Calculated properties

CsCl-type TlBr in Pm-3m was studied in optB88-vdW (remark: without LO-TO splitting), where its highest optical phonon frequency at Γ equals 49 cm⁻¹. Measurements on it find a zone-centre TO phonon of 43 cm⁻¹ (infrared reflectivity oscillator fit).